First-principles data

## clean TiN(100) surface, reaction [C6H4N3]* + Ru(tmm)(CO)3 → [C6H4N3]Ru(tmm)(CO)2* + CO (Ru(tmm)(CO)3 = tricarbonyl(trimethylenemethane)ruthenium) at a full inhibitor layer of benzotriazole (bound by benzotriazole → C6H4N3* + ½ H2; 5.0 per nm²), 1.78 nm² periodic slab, gas held at 10 Pa
transition-state theory on rev-vdW-DF2//r²SCAN+rVV10 results
remark: not checked against measurements; from a constrained structure, not a true saddle; other bonds change too; with estimated vibrations
log10 of the rate constant of the reaction from the adsorbed state in s⁻¹ (250 °C): -48.2

## amorphous Si3N4 with 4.3 NH2 and 4.3 NH per nm², reaction N-H* + Hf(MeCp)2Me(OMe) → N-Hf(MeCp)2(OMe)* + CH4 (Hf(MeCp)2Me(OMe) = methoxo(methyl)bis(methylcyclopentadienyl)hafnium) at a full inhibitor layer of acetic acid (bound by AcOH + NH2* → C2H3O2* + NH3; 4.3 per nm²), 1.16 nm² cell, gas at 10 Pa
transition-state theory on rev-vdW-DF2//r²SCAN+rVV10 results
remark: not checked against measurements; a spectator ligand has slipped on or left its metal; its edge-sharing tetrahedra may be unusually reactive; one patch of a glass that a learned potential made; the slab has a lower form; with estimated vibrations
log10 of the rate constant of the reaction from the adsorbed state in s⁻¹ (250 °C): -15.0

## OH-terminated amorphous Al2O3 (7.2 OH nm⁻²), reaction O-H* + AlMe2(OiPr) → O-AlMe2* + iPrOH (AlMe2(OiPr) = isopropoxodimethylaluminium) at a full inhibitor layer of acetic acid (bound by AcOH + OH* → C2H3O2* + H2O; 5.4 per nm²), less one molecule per cell,, 1.11 nm² periodic slab, gas held at 10 Pa
transition-state theory on rev-vdW-DF2//r²SCAN+rVV10 results
remark: not checked against measurements; one patch of a glass that a learned potential made; the reference layer relaxed to a lower form; the slab has a lower form; with estimated vibrations
log10 of the rate constant of the reaction from the adsorbed state in s⁻¹ (250 °C): -3.6

## OH-terminated amorphous SiO2 (4.1 OH nm⁻²), reaction [C5H9O2]* + HfCp(NMe2)3 → NMe2* + [C5H9O2]Hf(C5H5)(NMe2)2 (HfCp(NMe2)3 = (cyclopentadienyl)tris(dimethylamido)hafnium) at a full inhibitor layer of pivalic acid (bound by tBuCOOH + OH* → C5H9O2* + H2O; 2.8 per nm²), 1.45 nm² periodic slab, gas held at 10 Pa
transition-state theory on rev-vdW-DF2//r²SCAN+rVV10 results
remark: not checked against measurements; a spectator ligand has slipped on or left its metal; one patch of a glass that a learned potential made; the slab has a lower form; with estimated vibrations
log10 of the rate constant of the reaction from the adsorbed state in s⁻¹ (250 °C): -14.9

## clean (0001) facet of Ru, reaction [C5H14NSi]* + HfCp2Cl2 → Cl* + [C5H14NSi]Hf(C5H5)2Cl* (HfCp2Cl2 = dichlorobis(cyclopentadienyl)hafnium) at a full inhibitor layer of (dimethylamino)trimethylsilane (bound by SiMe3(NMe2) → SiC5H14N* + ½ H2; 1.9 per nm²), 1.57 nm² periodic slab, gas held at 10 Pa
transition-state theory on optB88-vdW//r²SCAN+rVV10 results
remark: not checked against measurements; an unconfirmed saddle; with estimated vibrations
log10 of the rate constant of the reaction from the adsorbed state in s⁻¹ (250 °C): -1.6

## OH-terminated amorphous HfO2 (6.7 OH nm⁻²), reaction O-H* + Hf(MeCp)2Me2 → O-Hf(MeCp)Me2* + MeCpH (Hf(MeCp)2Me2 = dimethylbis(methylcyclopentadienyl)hafnium) at a full inhibitor layer of acetic acid (bound by AcOH + OH* → C2H3O2* + H2O; 6.7 per nm²), less one molecule per cell,, 1.19 nm² periodic slab, gas held at 10 Pa
transition-state theory on optB88-vdW//r²SCAN+rVV10 results
remark: not checked against measurements; a higher saddle may lie on the way; a surface atom is drawn up, over an unknown barrier; from a constrained structure, not a true saddle; one patch of a glass that a learned potential made; the true top may be higher; with estimated vibrations
log10 of the rate constant of the reaction from the adsorbed state in s⁻¹ (250 °C): -9.9

## clean (110) facet of W, reaction MoCl5 → MoCl4* + Cl* at a full inhibitor layer of bis(dimethylamino)dimethylsilane (bound by SiMe2(NMe2)2 → SiC4H12N* + C2H6N*; 1.3 per nm²), less one molecule per cell,, 1.48 nm² periodic slab, gas held at 10 Pa
transition-state theory on optB88-vdW//r²SCAN+rVV10 results
remark: not checked against measurements; with estimated vibrations
log10 of the rate constant of the reaction from the adsorbed state in s⁻¹ (400 °C): 9.8

## Si(110), with one H on each top Si atom, reaction AsH3 → AsH2* + H* (opening one of the surface's Si-Si bonds), 1.25 nm² cell, gas at 10 Pa
transition-state theory on optB88-vdW//r²SCAN+rVV10 results
remark: r2SCAN+rVV10 missed its lab check on sticking probabilities; with estimated vibrations
log10 of the rate constant of the reaction from the adsorbed state in s⁻¹ (250 °C): -9.0

## OH-terminated a-WO3 (4.1 OH/nm²) as a model for tungsten native oxide, reaction Ru(C6H6)(chd) → C12H13Ru* + H* (by C-H scission; Ru(C6H6)(chd) = (benzene)(1,3-cyclohexadiene)ruthenium), 1.46 nm² periodic slab, gas held at 10 Pa
transition-state theory on optB88-vdW//r²SCAN+rVV10 results
remark: r2SCAN+rVV10 missed its lab check on sticking probabilities; a lower path may exist; one patch of a glass that a learned potential made; with estimated vibrations
log10 of the rate constant of the reaction from the adsorbed state in s⁻¹ (250 °C): -1.5